Calculated properties

formula, space group, system, method, remark, result, expt.
tetragonal CdZnSi2P4, I-4, -, DFT-PBEsol, -, mean electron mass 0.46 m_e, -
NbRuSb half-Heusler, -, -, DFT-PBEsol, -, energy of formation -0.41 eV/atom, -
tetragonal LaAg2Ga2, I4/mmm, -, DFT-r2SCAN, -, volume 21.1 Å³/atom, -
trigonal Ba3FeBi2O9, P-3m1, at a pressure of 3 GPa, DFT-HSE06, -, volume 14.5 Å³/atom, -
tetragonal NiRh3Zr8, P422, -, SevenNet-l3i5 (machine-learned potential), -, energy of formation -0.50 eV/atom, -
trigonal MgZn5Te6, P3m1, -, DFT-PBEsol, -, energy of formation -0.46 eV/atom, -
triclinic Li2MgSiSe3S, P1, -, DFT-r2SCAN, -, hole mass (harmonic mean over directions) 1.133 m_e, -
rhombohedral CuScSi2O6, R32, -, DFT-r2SCAN, doubtful, hole mass (harmonic mean over directions) 3.741 m_e, -
triclinic ZnLuGaSe2STe, P1, -, HISS, -, calculated band gap 3.29 eV, -
Nb3V2Cr, Cmmm, -, r2SCAN-L, -, volume 15.5 Å³/atom, -
CdZnGeS4, I-4, -, DFT-r2SCAN, -, lattice constant a 5.486 Å; lattice constant c 10.40 Å; density 4.017 g/cm³; mean distance to the nearest neighbour 2.291 Å, -
orthorhombic Fe4GaAlSn2, Pmmm, -, BLYP, -, calculated band gap 0.00 eV, -
orthorhombic ordered Ta0.5Nb0.5Mo4, Cmmm, -, DFT-r2SCAN, -, density 10.76 g/cm³; mean distance to the nearest neighbour 2.730 Å; lattice constant a 4.491 Å; lattice constant b 15.94 Å; lattice constant c 4.492 Å; mean distance from Ta to its 8 nearest neighbours 2.787 Å, -
rhombohedral InGa2Zn, R-3m, -, PET-MAD-S 1.6 (machine-learned potential), -, bulk modulus 52 GPa, -
RbInO2, R3m, -, DFT-PBEsol, -, energy of formation -1.58 eV/atom, -
chalcopyrite AgGaS2, I-42d, +2.4% axial strain in the [110] direction, DFT-HSE06, -, "calculated smallest direct gap 2.233 eV; energy relative to the unstrained cell 2.440 meV/atom; uniaxial stress, positive in tension 1.484 GPa", unstrained AgGaS2 (I-42d): band gap = 2.6 eV
orthorhombic CsRbPb2Br6, Pmn2_1, -, rMS-RPBEl, doubtful: it relaxed to a cell whose proportions differ from the given one's by over 8%, calculated band gap 3.28 eV, -
Eu4SSe2Te, Cmmm, -, DFT-PBEsol, -, spin polarisation near the Fermi level 93.94 %; largest spin moment on one atom 6.773 μB, -
monoclinic Ba3SrAsSbBr2, Pm, -, DFT-PBEsol, doubtful, mean electron mass 0.40 m_e, -
cubic Ti3Ag, Pm-3n, -3% equibiaxial strain in (001), DFT-HSE06, -, lowest optical phonon at the zone centre (negative if imaginary) 123.0 cm⁻¹, -
tetragonal Ni6SiAs, P4/mmm, fixed Ni6SiSb cell, DFT-r2SCAN, -, mean distance to the nearest neighbour 2.498 Å; mean distance from the As site to its 12 nearest neighbours 2.563 Å, -
monoclinic Li2HgSiS2Se2, C2, -, DD-RSH-CAM+SOC, -, calculated band gap 2.93 eV, -
W3Mo, Fm-3m, -, DFT-PBEsol, doubtful, density of states within about 0.2 eV of the Fermi level 0.492 states/eV per atom, -
BaSnF4, Amm2, -, DFT-PBEsol, -, volume 18.6 Å³/atom, -